DFT results

Task: estimate the PBEsol ΔSCF on r2SCAN+rVV10 geometries result for a surface O atom (bonded to H and Si, and to Al of the adsorbate; 3.3 Å below the adsorbate-free surface's top heavy atom) beside intact adsorbed AlMe2(OiPr) on α-cristobalite SiO<sub>2</sub>(101) slab terminated by 2.4 Me3SiO and 2.4 OH groups per nm² of surface (coverage 0.61 × 10¹⁴ cm⁻²) (remark: its lab check passed, but had no case like this; one of several forms of this termination).
Answer: oxygen 1s ionisation energy referred to the adsorbate-free surface's vacuum level after calibration against a single measured line 538.71 eV and ΔE<sub>B</sub>(O 1s) relative to the substrate line 1.49 eV

Task: estimate the PBEsol ΔSCF on r2SCAN+rVV10 geometries result for a surface O atom (bonded to H and Hf, and to Hf of the adsorbate; 0.1 Å above the adsorbate-free surface's top heavy atom) beside the adsorbed product of the step O-H* + HfBr4 → O-HfBr3* + HBr on hydroxylated monoclinic HfO2(-111), with 2.3 terminal OH and 2.3 bridging OH per nm² (coverage 0.76 per nm²) (remark: its lab check passed, but had no case like this; the product may have lower forms).
Answer: oxygen 1s ionisation energy referred to the adsorbate-free surface's vacuum level after calibration against a single measured line 537.13 eV and ΔE<sub>B</sub>(O 1s) relative to the substrate line 1.79 eV

Task: estimate the HSE06 ΔSCF on r2SCAN+rVV10 geometries result for a surface O atom (bonded to H and 2 Al, and to Al of the adsorbate; donating 2 H bonds to O; 0.1 Å above the adsorbate-free surface's top heavy atom) beside the adsorbed product of the step O-AlMe2* + H2O → O-AlMe(OH)* + CH4 (earlier: AlMe3 monomer binds at O-H and loses Me as CH4) on hydroxylated α-Al2O3(0001), with 15.3 bridging OH per nm² (coverage 0.73 per nm²) (remark: its lab check passed, but had no case like this; the product may have lower forms).
Answer: oxygen 1s ionisation energy referred to the adsorbate-free surface's vacuum level after calibration against a single measured line 536.14 eV and ΔE<sub>B</sub>(O 1s) relative to the substrate line 1.98 eV

Q: What does PBEsol ΔSCF on r2SCAN+rVV10 geometries give for an O atom (in C3H9AlNO; bonded to C and Al; accepting 2 H bonds from N) of the adsorbed product of the step N-AlMe(OiPr)* + NH3 → N-Al(NH2)(OiPr)* + CH4 (earlier: AlMe2(OiPr) monomer binds at N-H and loses Me as CH4) on AlN(10-10), with one NH2 on each top Al and one H on each top N (coverage 1.08 per nm²) (remark: its lab check passed, but had no case like this; the product may have lower forms)?
A: The oxygen 1s ionisation energy referred to the adsorbate-free surface's vacuum level after calibration against a single measured line is 535.43 eV.

Q: What does PBEsol ΔSCF on r2SCAN+rVV10 geometries give for an O atom (bonded to H and C, and to Mo of the surface) of intact adsorbed acetic acid on uncovered (110) face of molybdenum (coverage 0.89 × 10¹⁴ cm⁻²)?
A: The oxygen 1s electron binding energy below the Fermi level after calibration against a single experimental peak is 533.58 eV.

Q: What does PBEsol ΔSCF on r2SCAN+rVV10 geometries give for an O atom (in C6O6W; bonded to C; 5.4 Å above the adsorbate-free surface's top heavy atom) of reacted W(CO)6 (inserted into a surface Si-N bond) on a-Si<sub>3</sub>N<sub>4</sub> with 4.3 NH<sub>2</sub>/nm² and 4.3 NH/nm² (coverage 0.86 × 10¹⁴ cm⁻²) (remark: its lab check passed, but had no case like this; one small patch, and a learned potential made the glass; the surface is metastable, as it has a lower form; other products may be lower)?
A: The oxygen 1s ionisation energy referred to the adsorbate-free surface's vacuum level after calibration against a single measured line is 536.32 eV.

Task: estimate the PBEsol ΔSCF on r2SCAN+rVV10 geometries result for an O atom (in C5H13AlO; bonded to C and Al, and to Si of the surface) of reacted AlMe2(OiPr) (turned into C5H13AlFO (with F from the slab, on Si)) on F-covered Si(100)-p(2×1) with all dimers doubly occupied (one F per dimer Si) (coverage 0.85 × 10¹⁴ cm⁻²) (remark: its lab check passed, but had no case like this; other products may be lower).
Answer: oxygen 1s ionisation energy referred to the adsorbate-free surface's vacuum level after calibration against a single measured line 538.65 eV

Q: What does r2SCAN ΔSCF on r2SCAN+rVV10 geometries give for an O atom (in O2; bonded to O, and to As of the surface) of reacted O3 (split into O2 (on As and Ga) and O (on Ga)) on clean GaAs(110) (coverage 0.74 × 10¹⁴ cm⁻²) (remark: its lab check passed, but had no case like this; other products may be lower; less sure, as electrons probably drifted into a level that the hole pulls down)?
A: The oxygen 1s ionisation energy referred to the adsorbate-free surface's vacuum level after calibration against a single measured line is 536.55 eV.

Q: What does r2SCAN ΔSCF give for an added O atom (bonded to 2 Ti at 1.86 to 2.08 Å and 1 Zr at 1.99 Å; 1.7 Å into the amorphous ZrO2 from the electrode's outer plane) at interstitial O (1.7 Å into the amorphous ZrO2 from the electrode's outer plane) in a stack of amorphous ZrO2 between TiN(001) electrodes with 5.2 more O per nm² (remark: atoms' shifts narrowly missed their lab check; one small model of the interface; includes a wider rearrangement of the stack; atoms move off their sites; the oxide's binding energies are probably too high)?
A: The O 1s CEBE (zero at E<sub>F</sub>, scale calibrated to one measured line) is 529.60 eV.

Q: What does LAK ΔSCF on r2SCAN geometries give for an O atom (bonded to 4 Hf at 2.12 to 2.39 Å; 3.5 Å from the defect's centre; 4.1 Å into the monoclinic HfO2(010) from the electrode's outer plane) at N on O's site (1.7 Å into the monoclinic HfO2(010) from the electrode's outer plane) in a stack of monoclinic HfO2(010) between W(110) electrodes with 5.6 more O per nm² (remark: atoms' shifts narrowly missed their lab check; one small model of the interface; the oxide's binding energies are probably too high)?
A: The O 1s CEBE (zero at E<sub>F</sub>, scale calibrated to one measured line) is 531.40 eV.

Task: estimate the r2SCAN ΔSCF on r2SCAN+rVV10 geometries result for an O atom (bonded to C, and to Ir of the surface) of intact adsorbed HCOOH on uncovered (111) face of iridium (coverage 0.98 × 10¹⁴ cm⁻²).
Answer: oxygen 1s electron binding energy below the Fermi level after calibration against a single experimental peak 532.25 eV

Task: estimate the PBEsol ΔSCF on HSE06 geometries result for the mean line of the regular O atoms inside the amorphous SiO2 in a stack of amorphous SiO2 on β-Ga2O3(-201) (remark: one small model of the interface; includes this model's interface dipole).
Answer: core-level O 1s binding energy (from the valence band maximum of β-Ga2O3, calibrated to one measured line) 530.38 eV

Task: estimate the PBEsol ΔSCF on r2SCAN+rVV10 geometries result for an O atom (bonded to Mo, and to Zr of the surface) of intact adsorbed MoO2Cl2 on pristine monoclinic ZrO<sub>2</sub>(-111) (coverage 0.75 × 10¹⁴ cm⁻²) (remark: its lab check passed, but had no case like this; at best metastable, as a reacted form is lower).
Answer: oxygen 1s ionisation energy referred to the adsorbate-free surface's vacuum level after calibration against a single measured line 535.88 eV and ΔE<sub>B</sub>(O 1s) relative to the substrate line 0.54 eV

Q: What does PBEsol ΔSCF on r2SCAN+rVV10 geometries give for a surface O atom (bonded to H and Zn, and to Hf of the adsorbate; donating an H bond to O; 0.6 Å above the adsorbate-free surface's top heavy atom) beside the adsorbed product of the step O-H* + HfCl4 → O-HfCl3* + HCl on hydroxylated wurtzite ZnO(0001) (5.6 bridging OH/nm²) (coverage 0.92 × 10¹⁴ cm⁻²) (remark: its lab check passed, but had no case like this; the slab has an unscreened polarization field; the slab's own field lowers the top's lines by roughly 0.2 eV against the substrate's; the product may have lower forms)?
A: The oxygen 1s ionisation energy referred to the adsorbate-free surface's vacuum level after calibration against a single measured line is 533.75 eV and the ΔE<sub>B</sub>(O 1s) relative to the substrate line is 0.23 eV.

Q: What does PBEsol ΔSCF on r2SCAN geometries give for an O atom (bonded to 2 Hf at 1.91 to 2.03 Å with an angle of 126°; 4.3 Å into the amorphous HfO2 from the electrode's outer plane) in a stack of amorphous HfO2 between TiN(001) electrodes (remark: atoms' shifts narrowly missed their lab check; one small model of the interface; the stack has a lower, rebuilt form; the oxide's binding energies are probably too high)?
A: The O 1s CEBE (zero at E<sub>F</sub>, scale calibrated to one measured line) is 530.70 eV.

Q: What does r2SCAN ΔSCF on r2SCAN+rVV10 geometries give for an O atom (in C2H5O; bonded to C, and to Ga of the surface) of reacted EtOH (split into C2H5O (on Ga) and H (on N)) on bare GaN(10-10) (coverage 1.01 per nm²) (remark: its lab check passed, but had no case like this; other products may be lower)?
A: The oxygen 1s ionisation energy referred to the adsorbate-free surface's vacuum level after calibration against a single measured line is 535.38 eV.

Q: What does r2SCAN ΔSCF on r2SCAN+rVV10 geometries give for an O atom (bonded to C and Al) of gaseous isopropoxodimethylaluminium (AlMe2(OiPr)) (free molecule) (remark: its lab check passed, but lacked some of these elements)?
A: The O 1s BE (vs. E<sub>vac</sub>, one-point calibration to experiment) is 536.80 eV, the E<sub>B</sub>(O 1s) − E<sub>B</sub>(O 1s of O bonded to 2 H in gas-phase H<sub>2</sub>O) is -3.10 eV, the O 1s BE shift, initial-state part (reference: O bonded to 2 H in gas-phase H<sub>2</sub>O) is -1.00 eV and the final-state contribution to the O 1s core-level shift relative to O bonded to 2 H in gas-phase H<sub>2</sub>O is -2.10 eV.

Q: What does LAK ΔSCF on r2SCAN geometries give for an O atom (bonded to 3 Hf at 2.01 to 2.14 Å; 5.0 Å into the amorphous HfO2 from the electrode's outer plane) in a stack of a-HfO<sub>2</sub> with Ru(0001) top and bottom electrodes (remark: atoms' shifts narrowly missed their lab check; one small model of the interface; the stack has a lower, rebuilt form; the oxide's binding energies are probably too high)?
A: The O 1s CEBE (zero at E<sub>F</sub>, scale calibrated to one measured line) is 530.32 eV.

Q: What does r2SCAN ΔSCF on r2SCAN+rVV10 geometries give for an O atom (bonded to 3 Ru of the surface; one of 2 alike) of reacted RuO4 (split into O2Ru (on Ru) and 2 × O (on Ru)) on uncovered (0001) face of ruthenium (coverage 0.99 × 10¹⁴ cm⁻²) (remark: its lab check passed, but had no case like this; other products may be lower)?
A: The oxygen 1s electron binding energy below the Fermi level after calibration against a single experimental peak is 530.22 eV.

Q: What does RPBE ΔSCF on r2SCAN+rVV10 geometries give for an O atom (in C5O5W; bonded to C and W) of the adsorbed product of the step W(CO)5* → W(CO)4* + CO* (earlier: W(CO)6 dissociates at its bond to CO) on uncovered (111) face of rhodium (coverage 1.01 × 10¹⁴ cm⁻²) (remark: its lab check passed, but had no case like this; the product may have lower forms)?
A: The oxygen 1s electron binding energy below the Fermi level after calibration against a single experimental peak is 530.82 eV.

Task: estimate the r2SCAN ΔSCF on r2SCAN+rVV10 geometries result for an O atom (in OH; bonded to H, and to Ti of the surface; accepting an H bond from O) of reacted H2O2 (split into OH (on Ti) and OH (on Si and Ti)) on bare (001) surface of C54-TiSi<sub>2</sub> (coverage 0.64 × 10¹⁴ cm⁻²) (remark: its lab check passed, but had no case like this; the thin slab distorts; the surface is metastable, as it has a lower form; other products may be lower).
Answer: oxygen 1s electron binding energy below the Fermi level after calibration against a single experimental peak 531.36 eV

Q: What does r2SCAN ΔSCF on r2SCAN+rVV10 geometries give for an O atom (bonded to H and C) of intact adsorbed HCOOH on uncovered (111) face of copper (coverage 1.14 × 10¹⁴ cm⁻²)?
A: The oxygen 1s electron binding energy below the Fermi level after calibration against a single experimental peak is 533.61 eV.

Q: What does HSE06 ΔSCF give for the mean line of the regular O atoms inside the amorphous Al2O3 in a stack of Al<sub>2</sub>O<sub>3</sub>/SiO<sub>2</sub> gate stack on Si(001) (remark: one small model of the interface; includes this model's interface dipole)?
A: The binding energy of the oxygen 1s core level with respect to the top of the silicon valence band, calibrated on one measured line is 531.64 eV.

Task: estimate the r2SCAN ΔSCF on r2SCAN+rVV10 geometries result for a surface O atom (bonded to H and Ti, and to Ti of the adsorbate; donating an H bond to O; 0.2 Å below the adsorbate-free surface's top heavy atom) beside the adsorbed product of the step O-Ti(NMe2)3* + H2O → O-Ti(NMe2)2(OH)* + HNMe2 (earlier: Ti(NMe2)4 binds at O-H and loses NMe2 as HNMe2) on hydroxylated anatase TiO<sub>2</sub>(001) surface (4.7 terminal OH/nm²) (coverage 0.78 × 10¹⁴ cm⁻²) (remark: its lab check passed, but had no case like this; the real surface's full reconstruction is left out; the product may have lower forms).
Answer: oxygen 1s ionisation energy referred to the adsorbate-free surface's vacuum level after calibration against a single measured line 536.84 eV, ΔE<sub>B</sub>(O 1s) relative to the substrate line 1.18 eV, O 1s CLS in the initial-state approximation, relative to the substrate peak 0.10 eV and final-state contribution to the O 1s core-level shift relative to the substrate peak 1.08 eV

Q: What does r2SCAN ΔSCF on r2SCAN+rVV10 geometries give for a surface O atom (bonded to 2 Ta, and to Hf of the adsorbate; 1.9 Å below the adsorbate-free surface's top heavy atom) beside the adsorbed product of the step O-HfCl3* + H2O → O-HfCl2(OH)* + HCl (earlier: HfCl4 binds at O-H and loses Cl as HCl) on amorphous Ta<sub>2</sub>O<sub>5</sub> with 4.7 OH groups/nm² (coverage 0.79 × 10¹⁴ cm⁻²) (remark: its lab check passed, but had no case like this; one small patch, and a learned potential made the glass; the surface is metastable, as it has a lower form; the product may have lower forms)?
A: The oxygen 1s ionisation energy referred to the adsorbate-free surface's vacuum level after calibration against a single measured line is 535.31 eV, the ΔE<sub>B</sub>(O 1s) relative to the substrate line is 0.08 eV, the O 1s CLS in the initial-state approximation, relative to the substrate peak is -0.13 eV and the final-state contribution to the O 1s core-level shift relative to the substrate peak is 0.21 eV.